DFT results

At the r²SCAN+rVV10 level, K2CaPaS4 in P2/m shows an electron density of states mass of 4.4 m_e, an effective density of conduction states at 300 K of 2.3e+20 per cm³, a distance to the next conduction band of its spin of 0.13 eV, a hole density of states mass of 24 m_e, an effective density of valence states at 300 K of 2.9e+21 per cm³ and a distance to the next valence band of its spin of 2.02 eV.

At the r²SCAN+rVV10 level, YCuS2 in R-3m shows an electron density of states mass of 3.3 m_e, an effective density of conduction states at 300 K of 1.5e+20 per cm³, a distance to the next conduction band of 1.64 eV, a hole mass of 0.74 m_e, a hole density of states mass of 1.2 m_e and an effective density of valence states at 300 K of 3.3e+19 per cm³.

According to r²SCAN, Sr4Al6O12Te sodalite has an electron density of states mass of 0.38 m_e, an effective density of conduction states at 300 K of 6e+18 per cm³, a distance to the next conduction band of 1.52 eV, a hole mass of 9.3 m_e, a hole density of states mass of 20 m_e and an effective density of valence states at 300 K of 2.3e+21 per cm³.

According to r²SCAN, Rb4MgU3O12 in Im-3m has an electron density of states mass of 19 m_e, an effective density of conduction states at 300 K of 2e+21 per cm³, a distance to the next conduction band of 0.00 eV, a hole mass of 14 m_e, a hole density of states mass of 30 m_e and an effective density of valence states at 300 K of 4.1e+21 per cm³.